Calculated properties

* pristine (111) facet of Au, ordered monolayer of the phosphonic acid C2H7O3P (R-PO(OH)2 → RPO3H* + ½ H2, R = ethyl), coverage 4.58 molecules nm⁻², 1 per surface cell: optB88-vdW on rev-vdW-DF2 geometries (remark: not checked against measurements; noisy by about 0.05 eV; without the herringbone reconstruction) bare-substrate work function 5.46 eV
* pristine (100) facet of Cu, ordered monolayer of the amine C10H6F17N (R-NH2 → RNH2*, R = 1H,1H,2H,2H-perfluorodecyl), coverage 3.16 molecules nm⁻², 1 per surface cell: optB88-vdW on rev-vdW-DF2 geometries (remark: not checked against measurements; noisy by about 0.05 eV) bare-substrate work function 4.85 eV
* pristine (111) facet of Al, ordered monolayer of the sulfonic acid C4H10O3S (R-SO3H → RSO3* + ½ H2, R = butyl), coverage 3.63 molecules nm⁻², 1 per surface cell: BEEF-vdW on rev-vdW-DF2 geometries (remark: not checked against measurements) bare-substrate work function 4.29 eV
* bare (110) surface of RuO2, ordered monolayer of the phosphonic acid C12H27O3P (R-PO(OH)2 → RPO3H* + H*, R = dodecyl, H* on a surface anion), coverage 2.55 molecules nm⁻², 1 per surface cell: optB88-vdW on rev-vdW-DF2 geometries (remark: not checked against measurements; r2SCAN+rVV10's magnetism here may be an artefact; noisy by about 0.05 eV) bare-substrate work function 5.75 eV
* adsorbate-free β-phase Mo2N(001), ordered monolayer of the thiol C4H10S (R-SH → RS* + ½ H2, R = butyl), coverage 5.54 molecules nm⁻², 1 per surface cell: rev-vdW-DF2 (remark: not checked against measurements; r2SCAN+rVV10's magnetism here may be an artefact) bare-substrate work function 4.14 eV
* pristine (110) facet of W, ordered monolayer of the phosphonic acid C7H9O3P (R-PO(OH)2 → RPO3H* + ½ H2, R = benzyl), coverage 4.04 molecules nm⁻², 2 per surface cell: optB88-vdW on rev-vdW-DF2 geometries (remark: not checked against measurements; noisy by about 0.05 eV) bare-substrate work function 5.07 eV
* pristine (111) facet of Ir, ordered monolayer of the amine C10H6F17N (R-NH2 → RNH2*, R = 1H,1H,2H,2H-perfluorodecyl), coverage 2.24 molecules nm⁻², 1 per surface cell: r²SCAN+rVV10 on rev-vdW-DF2 geometries (remark: not checked against measurements) bare-substrate work function 5.64 eV
* pristine (110) facet of Ta, ordered monolayer of the phosphonic acid C10H6F17O3P (R-PO(OH)2 → RPO3* + H2, R = 1H,1H,2H,2H-perfluorodecyl), coverage 3.72 molecules nm⁻², 2 per surface cell: optB88-vdW on rev-vdW-DF2 geometries (remark: not checked against measurements; noisy by about 0.05 eV) bare-substrate work function 4.99 eV
* pristine (0001) facet of Ti, ordered monolayer of the carboxylic acid C11H5F17O2 (R-COOH → RCOO* + ½ H2, R = 1H,1H,2H,2H-perfluorodecyl), coverage 3.37 molecules nm⁻², 1 per surface cell: optB88-vdW on rev-vdW-DF2 geometries (remark: not checked against measurements; r2SCAN+rVV10's magnetism here may be an artefact; noisy by about 0.05 eV) bare-substrate work function 4.58 eV
* bare (100) surface of TiC, ordered monolayer of the thiol C8H18S (R-SH → RS* + ½ H2, R = octyl), coverage 3.57 molecules nm⁻², 1 per surface cell: optB88-vdW on rev-vdW-DF2 geometries (remark: not checked against measurements; noisy by about 0.05 eV) bare-substrate work function 4.70 eV